Mn₂Be (I4/mcm), (103) slab / r2SCAN meta-GGA / electron work function: 4.02 eV
Nb₂Fe₃Cu (P6₃/mmc) / r2SCAN meta-GGA / volume: 13.5 Å3/atom